Calculated properties

## FePt3Ni4 [Immm]
r²SCAN+rVV10 results
density of states within about 0.2 eV of the Fermi level: 0.802 states/eV per atom
spin polarisation near the Fermi level: -72.30 %
largest spin moment on one atom: 3.414 μB

## Zn2SSe [Pm], neutral S-on-Se antisite (site 3 of 3), 24-atom cell, from the pure elements
r2SCAN results
formation energy: -0.27 eV

## ordered Ag7Sn0.5Ge0.5 [Amm2], neutral Sn-on-Ag antisite (site 4 of 7), 32-atom cell, chemical potentials of the pure elements
PBEsol results
formation energy: -0.11 eV

## (001) YPdGa surface [Pnma], film thickness 3.8 Å
PBEsol results
density of states within about 0.2 eV of the Fermi level: 0.792 states/eV per atom